First-principles data

crystal; space group; system; experiment; method; remark; result
TiIrO₄; Cmmm; -; -; r2SCAN+rVV10; -; mean density of states in a window of roughly ±0.4 eV centred on E_F 0.350 states/eV per atom
WSeTe; P3̄m1; 2D form, layer count 2; -; HSE06@PBE; -; computed bandgap 1.34 eV
As2Sb2SeTeS4; -; sheet; -; PBEsol+D3(BJ); doubtful; ionization potential (IP) 5.26 eV
wolframite-type MgWO₄(010) surface; -; thickness t = 5.8 Å; bulk MgWO4 (wolframite, P2/c): band gap = 4.06 eV (direct, optical absorption); PBEsol; -; computed bandgap 3.93 eV
ordered BiSb₀.₅As₁.₅; Cm; -; -; rev-vdW-DF2; doubtful: it includes the strain energy of another functional's geometry; ΔH_mix relative to SbAs (C2/m) and BiAs (C2/m) 2.169 meV/atom
K2NiF4-type Sr₂MnO₄(001) surface; -; thickness t = 12.5 Å; -; PBE; not the ground state; magnetic moment per atom 0.43 μ_B/atom
Ta2NbSi6; C222; (001) surface, 6.6 Å film; -; PBEsol; -; mean density of states in a window of roughly ±0.2 eV centred on E_F 0.847 states/eV per atom
ZrPt₃Si₄; Pm; V_Zr×, 32 atoms per supercell; -; r2SCAN; -; "average displacement of first-nearest-neighbor atoms away from the defect site -0.159 angstrom; largest host-atom relaxation distance 0.444 angstrom"
Pd(110) surface; Fm3̄m; thickness t = 6.8 Å; -; PBE; -; mean density of states in a window of roughly ±0.2 eV centred on E_F 2.226 states/eV per atom
BaPbSn₂F₈; C2/m; -; -; rev-vdW-DF2; -; directionally averaged hole effective mass (harmonic mean) 2.656 m_e
Sc₂O₃(0001) surface; R3̄c; thickness t = 9.6 Å; -; HSE06; -; ionization potential (IP) 9.08 eV
WC-type VN(112̄0) surface; -; thickness t = 4.1 Å; -; PET-OMAD-S (machine-learned potential); -; surface formation energy 3.34 J m⁻²